Simulation summary

formula  space group  system  method  remark  lowest Γ-point phonon frequency excluding acoustic modes (imaginary reported as negative) [cm⁻¹]
Cs2SnF6  Fm-3m, no. 225  -  PBEsol  doubtful  29.84
InAlPBi  Pmm2, no. 25  -  PET-MAD-S 1.6 (machine-learned potential)  -  55.80
WGe2  I4/mmm, no. 139  1.5 GPa  r2SCAN  -  171.0
SnSi7  R3  -  GFN1-xTB (tight binding)  -  66.26